First-principles data

optB88-vdW//rev-vdW-DF2 predicts that the reaction Ti(N(CH3)2)2Cl2* → Ti(CH3NCH2)(N(CH3)2)Cl2* + H* on Si/Ti-terminated C54-TiSi2(131) (axes a < b < c) (remark: this method puts whole depositions too far uphill) has a reaction energy with each species adsorbed separately of -0.08 eV.
optB88-vdW//rev-vdW-DF2 gives the reaction RuCl2(CO)3* + AlH3* → RuCl(CO)3* + AlH3Cl* on the Al/Ru-terminated RuAl(110) surface (remark: this method puts whole depositions too far uphill) a reaction energy with each species adsorbed separately of -0.35 eV.
HSE06-D3(BJ)//r²SCAN+rVV10 predicts that the etch step (*Ge)2(*SiCl)GeCl → (*Ge)2GeCl2 + *Si (Cl moving from its neighbour; once the site has reacted with 1 Cl2) on clean, dimer-reconstructed Si<sub>0.5</sub>Ge<sub>0.5</sub>(100) with buckled dimers in a p(2×2) cell (supercell cross-section 1.22 nm²) (remark: not checked against measurements; one random arrangement of the alloy; other bonds change too; the product isn't quite the equation's) has a reaction energy of 0.36 eV.
rev-vdW-DF2//r²SCAN+rVV10 gives the etch step (*Si)(*SiH)Si(OH)2 + H2O2(g) → (*Si)Si(OH)3 + *SiH(OH) (H2O2 breaking the Si-Si chain bond; once the site has reacted with 1 H2O) on hydrogen-terminated silicon (110) with one Si-H bond per top-layer atom (supercell cross-section 1.25 nm²) (remark: not checked against measurements) a reaction energy ΔE<sub>r</sub> (product relative to isolated reactants) of -4.29 eV and a reaction energy ΔE at the best site identified (product minus isolated reactants) of -4.48 eV.